Simulation summary

## gas-phase ligand exchange MoO2(acac)2 + SiH3N(CH3)2 → MoO2(N(CH3)2)(acac) + SiH3OC(CH3)(CHC(CH3)(O)), acac: acetylacetonate
ωB97X-D3(BJ) results
entropy of the singlet transition state for step 1 of 2 relative to the separated reactants at 298 K and 1 bar: -224.3 J/(mol K)
ΔE_ZPE (separated reactants → transition state of singlet step 1 of 2): 11.4 kJ mol⁻¹

## gas-phase ligand-exchange reaction WOCl4 + Ga(CH3)3 → WO(CH3)Cl3 + Ga(CH3)2Cl
ωB97X-D3(BJ) results
entropy of the singlet transition state for step 2 of 2 relative to the separated reactants at 298 K and 1 bar: -188.5 J/(mol K)
ΔE_ZPE (separated reactants → transition state of singlet step 2 of 2): 7.1 kJ mol⁻¹

## gas-phase oxidative addition Rh(MeCp) + PH3 → RhH(MeCp)(PH2)
ωB97X-D3(BJ) results
triplet-path TS entropy, step 2 of 2, at 298 K and 1 bar with respect to infinitely separated reactants: -151.6 J/(mol K)
zero-point energy correction to the transition-state enthalpy of step 2 of 2 relative to separated reactants, triplet pathway: 2.2 kJ mol⁻¹

## gas-phase ligand exchange Ir(hfac)(CO)2 + BH3 → IrH(CO)2 + BH2OC(CF3)(CHC(CF3)(O)), hfac: hexafluoroacetylacetonate
ωB97X-D3(BJ) results
entropy of the singlet transition state for step 2 of 2 relative to the separated reactants at 298 K and 1 bar: -150.9 J/(mol K)
ΔE_ZPE (separated reactants → transition state of singlet step 2 of 2): 10.0 kJ mol⁻¹

## gas-phase ligand-exchange reaction TiF4 + Ga(CH3)3 → Ti(CH3)F3 + Ga(CH3)2F
ωB97X-D3(BJ) results
entropy of the singlet transition state for step 1 of 2 relative to the separated reactants at 298 K and 1 bar: -177.4 J/(mol K)
ΔE_ZPE (separated reactants → transition state of singlet step 1 of 2): 7.6 kJ mol⁻¹

## gas-phase proton-transfer reaction SiH2INH2 + NH3 → SiH2(NH2)2 + HI
ωB97X-D3(BJ) results
entropy of the singlet transition state for step 1 of 2 relative to the separated reactants at 298 K and 1 bar: -155.7 J/(mol K)
ΔE_ZPE (separated reactants → transition state of singlet step 1 of 2): 15.1 kJ mol⁻¹